Simulation summary

We ran HSE06 on a neutral Ta vacancy (V$_{Ta}$) (site 1 of 3) in ordered Ta$_{1.5}$Nb$_{0.5}$O$_{5}$ in Amm2, No. 38 (28 atoms per supercell) and found that its calculated largest eigenvalue gap in the neighborhood of the Fermi level is 0.655 eV, its calculated HOMO-LUMO gap is 0.370 eV, its total spin magnetic moment of the cell is 5 μB and its highest spin moment of any atom is 0.906 μB.